First-principles data

## TiPtGa in P63/mmc, hexagonal
HSE06 results
density of states N(E) averaged over approximately E_F ± 0.2 eV: 0.394 states/eV per atom

## In4AlN4As in Imm2, orthorhombic
PBEsol results
density of states N(E) averaged over approximately E_F ± 0.2 eV: 0.091 states/eV per atom
shear modulus (VRH average): 43.34 GPa
aggregate Young's modulus Y (VRH): 115.8 GPa
Hill-averaged Poisson ratio: 0.337
empirical-model Hv: 6.544 GPa
longitudinal wave velocity of the polycrystalline aggregate: 5.327 km s⁻¹

## BaMgAu2Al2 in P-3m1, trigonal
HISS+SOC results
density of states N(E) averaged over approximately E_F ± 0.2 eV: 0.324 states/eV per atom

## Pt3Pd2 in P-3m1
PBEsol results
density of states N(E) averaged over approximately E_F ± 0.2 eV: 1.804 states/eV per atom
shear modulus (VRH average): 66.93 GPa
aggregate Young's modulus Y (VRH): 184.6 GPa
elastic stiffness constant C11: 387.3 GPa
elastic stiffness constant C12: 207.4 GPa
elastic stiffness constant C13: 186.3 GPa

## MoP in P-6m2, +1% biaxial strain in the (0001) plane
r²SCAN results
density of states N(E) averaged over approximately E_F ± 0.2 eV: 0.403 states/eV per atom
average Fermi velocity: 6.027 10⁵ m/s
directionally averaged bare plasma frequency: 5.378 eV
in-plane Drude plasma frequency: 5.111 eV
intraband plasma frequency ω_p (E ∥ c): 5.877 eV
orientation-averaged ρλ product: 11.51 10⁻¹⁶ Ω m²

## La2Al2S in R-3m, rhombohedral, on the lattice of La2Al2Se
HSE06 results
density of states N(E) averaged over approximately E_F ± 0.2 eV: 0.314 states/eV per atom

## Y2Ir2Cu in Immm, orthorhombic
v2-sregTM results
density of states N(E) averaged over approximately E_F ± 0.2 eV: 0.601 states/eV per atom

## Ta5Al in Cmmm, orthorhombic
r²SCAN-L results
density of states N(E) averaged over approximately E_F ± 0.2 eV: 1.004 states/eV per atom

## CuInSn in F-43m, cubic
r²SCAN+D3(BJ) results
density of states N(E) averaged over approximately E_F ± 0.2 eV: 0.341 states/eV per atom
average Fermi velocity: 11.84 10⁵ m/s

## Ca2GeAl in Cmcm, orthorhombic
r²SCAN+D3(BJ)-ATM results
density of states N(E) averaged over approximately E_F ± 0.2 eV: 0.467 states/eV per atom

## In2AlNSb2 in P3m1, trigonal, at 2 GPa
HSE12s results
density of states N(E) averaged over approximately E_F ± 0.2 eV: 0.118 states/eV per atom

## Pt2Rh3Al5 in P4/mmm, tetragonal
WC results
density of states N(E) averaged over approximately E_F ± 0.2 eV: 0.415 states/eV per atom